Q: What does rev-vdW-DF2 give for a subsurface H interstitial in TiSi(210) (Si/Ti termination) (axes b < c < a, the most weakly bound atom of an adsorbed layer of 10.3 H atoms/nm² (10 per cell), with the others left on the surface, most stable site 2.15 to 4.3 Å deep)?
A: The maximal host-lattice displacement u_max produced jointly by all H atoms in the cell is 0.28 Å and the substrate deformation energy per supercell caused by all its H atoms is 0.69 eV.

Q: What does r2SCAN+rVV10 give for the reaction Sn(dmae)3* + F* → Sn vacancy + SnF(dmae)3(g) (dmae = 2-dimethylaminoethoxide) at a top Sn atom (originally bonded to 6 F) on (001) surface of SnF4 (in-plane supercell area: 1.65 nm2) (remark: not checked against measurements; a state may be metastable; crowded by its periodic images)?
A: The E_des(etch product) is 5.55 eV.